Simulation summary

Formula & Symmetry & Method & Result & observed \\
\hline
N2S3ClF & P21 & r²SCAN+D4 & density ρ 2.07 g/cm^3; energy above the lowest-energy combination of other phases 326 meV/atom & - \\
NaCrF3 & Cc & DFT-r2SCAN & density ρ 3.34 g/cm^3; energy above the lowest-energy combination of other phases 95 meV/atom; cohesive energy of the solid 4.24 eV atom⁻¹ & - \\
pyrite-type MgSe$_{2}$ & - & DFT-r2SCAN & density ρ 4.46 g/cm^3; energy above the lowest-energy combination of other phases -12 meV/atom; cohesive energy of the solid 3.25 eV atom⁻¹ & - \\
orthorhombic B8 Re2 V5 & Immm & DFT-PBE & density ρ 8.71 g/cm^3; energy above the lowest-energy combination of other phases 13 meV/atom; cohesive energy of the solid 6.87 eV atom⁻¹; DOS at the Fermi level 0.42 per eV per atom & - \\
monoclinic Be1 Mg2 N2 & P2$_{1}$/c & DFT-r2SCAN & density ρ 2.70 g/cm^3; cohesive energy of the solid 4.33 eV atom⁻¹ & - \\
tetragonal Lu1 Os2 Si2 & I4/mmm & DFT-r2SCAN & density ρ 12.48 g/cm^3; energy above the lowest-energy combination of other phases -92 meV/atom; cohesive energy of the solid 6.72 eV atom⁻¹; DOS at the Fermi level 0.54 per eV per atom & - \\
monoclinic Ho$_{2}$S$_{3}$ (holmium(III) sulfide) & C2/m & r²SCAN+rVV10 & density ρ 5.68 g/cm^3 & Ho2S3 (δ, P21/m): density = 6.06 g/cm³ \\
tetragonal B1 La1 Ni2 P2 & I4/mmm & DFT-r2SCAN & density ρ 6.18 g/cm^3; energy above the lowest-energy combination of other phases 167 meV/atom; cohesive energy of the solid 5.15 eV atom⁻¹; DOS at the Fermi level 0.24 per eV per atom & - \\
cubic Al1 Mg3 Ni2 & Fd$\bar{3}$m & DFT-r2SCAN & density ρ 3.87 g/cm^3; energy above the lowest-energy combination of other phases -32 meV/atom; cohesive energy of the solid 3.32 eV atom⁻¹; DOS at the Fermi level 0.43 per eV per atom & - \\
cubic Ga12 Lu4 Pd1 & Im$\bar{3}$m & DFT-r2SCAN & density ρ 9.02 g/cm^3; energy above the lowest-energy combination of other phases -20 meV/atom; cohesive energy of the solid 3.84 eV atom⁻¹; DOS at the Fermi level 0.16 per eV per atom & - \\
monoclinic Au2 Br7 Rb1 & C2/c & r²SCAN+rVV10 & density ρ 5.37 g/cm^3; energy above the lowest-energy combination of other phases 28 meV/atom; cohesive energy of the solid 2.44 eV atom⁻¹ & - \\
orthorhombic TeO$_{2}$ (tellurium dioxide) & Fdd2 & r²SCAN+rVV10 & density ρ 5.74 g/cm^3; energy above the lowest-energy combination of other phases 21 meV/atom; cohesive energy of the solid 3.83 eV atom⁻¹ & TeO2 (P41212): cohesive energy = 3.57 eV per atom (heats of formation); TeO2 (paratellurite, P41212): density = 5.9 g/cm³ (single crystal, 293 K) \\
AlCrSbO6 & P312 & r²SCAN+U & density ρ 5.65 g/cm^3; energy above the lowest-energy combination of other phases 71 meV/atom & - \\
rhombohedral TiCl$_{3}$ (titanium trichloride) & R32 & DFT-PBE & density ρ 2.56 g/cm^3; cohesive energy of the solid 4.00 eV atom⁻¹ & TiCl3 (hexagonal): density = 2.64 g/cm³ (298 K); TiCl3 (phase not stated): cohesive energy = 3.93 eV per atom (heats of formation) \\
orthorhombic Ba2 Ga1 Ge1 Zn2 & Pmmn & DFT-r2SCAN & density ρ 5.35 g/cm^3; energy above the lowest-energy combination of other phases 34 meV/atom; DOS at the Fermi level 0.54 per eV per atom & - \\
Hf12Ta2Sn & R-3 & DFT-r2SCAN & density ρ 13.40 g/cm^3; cohesive energy of the solid 6.32 eV atom⁻¹; DOS at the Fermi level 1.049 per eV per atom & - \\
imiterite (Ag$_{2}$HgS$_{2}$) & - & DFT-r2SCAN & density ρ 7.69 g/cm^3; energy above the lowest-energy combination of other phases 12 meV/atom; cohesive energy of the solid 2.59 eV atom⁻¹ & density = 7.85 g/cm³ (imiterite) \\
Lu2O3 & R-3c & DFT-PBE & density ρ 9.48 g/cm^3; cohesive energy of the solid 7.02 eV atom⁻¹ & Lu2O3 (Ia-3): density = 9.41 g/cm³ \\
rhombohedral F6 O7 V4 & R3 & r²SCAN+U & density ρ 2.99 g/cm^3 & - \\
monoclinic Lu1 Mg2 N4 Ta1 & C2/c & DFT-r2SCAN & density ρ 8.55 g/cm^3; energy above the lowest-energy combination of other phases 28 meV/atom; cohesive energy of the solid 5.84 eV atom⁻¹ & - \\
HgSe & P6422 & DFT-PBE & density ρ 8.51 g/cm^3; energy above the lowest-energy combination of other phases 96 meV/atom; cohesive energy of the solid 1.52 eV atom⁻¹; DOS at the Fermi level 0.03 per eV per atom & HgSe (F-43m): cohesive energy = 80 kcal/mol; HgSe (tiemannite, F-43m): density = 8.24 g/cm³ (calculated from X-ray cell) \\
monoclinic Ag1 Al2 Cl7 & P2/c & r²SCAN+rVV10 & density ρ 2.69 g/cm^3; energy above the lowest-energy combination of other phases 35 meV/atom; cohesive energy of the solid 3.57 eV atom⁻¹ & - \\
tetragonal BaCuO$_{2}$ (barium cuprate) & I4/mmm & DFT-r2SCAN & density ρ 6.30 g/cm^3; energy above the lowest-energy combination of other phases 77 meV/atom; cohesive energy of the solid 4.69 eV atom⁻¹; DOS at the Fermi level 0.28 per eV per atom & - \\
vacancy-ordered double perovskite Rb2TeCl6 & Fm-3m & DFT-r2SCAN & density ρ 3.10 g/cm^3; energy above the lowest-energy combination of other phases -87 meV/atom; cohesive energy of the solid 2.77 eV atom⁻¹ & density = 3.146 g/cm³ \\
Y2GeCl2 & Pmmn & HSEsol & density ρ 4.03 g/cm^3 & - \\
LiVCl3 & P63/mmc & r²SCAN+U+rVV10 & density ρ 1.89 g/cm^3; energy above the lowest-energy combination of other phases 152 meV/atom & - \\
tetragonal Ca1 Rb1 Sb1 & P4/nmm & r²SCAN+rVV10 & density ρ 3.40 g/cm^3; cohesive energy of the solid 2.94 eV atom⁻¹ & - \\
SrMnBeAs2 & P4/nmm & r²SCAN+rVV10 & density ρ 5.04 g/cm^3; energy above the lowest-energy combination of other phases 20 meV/atom; cohesive energy of the solid 3.90 eV atom⁻¹ & - \\
Sm2Ru2O7 & Fd-3m & DFT-r2SCAN & density ρ 7.49 g/cm^3; energy above the lowest-energy combination of other phases -10 meV/atom & - \\
strontianite (strontium carbonate) & - & DFT-r2SCAN & density ρ 3.80 g/cm^3; energy above the lowest-energy combination of other phases -455 meV/atom; cohesive energy of the solid 6.05 eV atom⁻¹ & density = 3.7 g/cm³ (strontianite) \\
tetragonal As4 Ba2 Mn2 Sn1 & P$\bar{4}$m2 & DFT-r2SCAN & density ρ 5.65 g/cm^3; energy above the lowest-energy combination of other phases 43 meV/atom; cohesive energy of the solid 3.66 eV atom⁻¹ & - \\
tetragonal Sm1 Tl1 & P4/mmm & DFT-PBE & density ρ 10.26 g/cm^3; energy above the lowest-energy combination of other phases -32 meV/atom; DOS at the Fermi level 0.70 per eV per atom & - \\